Calculations on Nb at the Σ5 (310)[001] symmetric tilt grain boundary in fcc Rh (substituting for Rh 1.8 Å from the boundary plane, one solute atom per 0.91 nm²) with r²SCAN (remark: this method missed its lab check) yield a segregation energy from a substitutional site in bulk Rh (negative if bound) of 0.07 eV.